Computed values

Calculations on orthorhombic HfZr2NbO8 (space group Pmm2) (+2% (001) biaxial strain, out-of-plane dimension fixed) with GGA-PBEsol yield a calculated band gap of 0.00 eV.
Calculations on monoclinic HfSn2SiO8 (space group P2/m) with optB88-vdW (remark: doubtful: it includes the strain energy of another functional's geometry) yield a formation energy of -2.46 eV/atom.